LiAgGa2O4 (P3m1), +1.2% uniaxial strain along [0001]
functional: revPBE+D3
calculated E_gap: 0.00 eV